DFT results

Formula	Symmetry	Functional	Result	experiment
ScAg<sub>2</sub>Al	Fm-3m	r2SCAN	modulus of rigidity 33 GPa; modulus of elasticity in tension 89 GPa	-
europium orthosilicate	P2<sub>1</sub>/m	r²SCAN+rVV10	calculated density 6.58 g/cm^3; formation energy with respect to competing phases 78 meV atom⁻¹; crystal binding energy relative to isolated atoms 6.22 eV per atom	Eu2SiO4 (monoclinic, P21/c): density = 6.67 g/cm³ (single crystal, 293 K)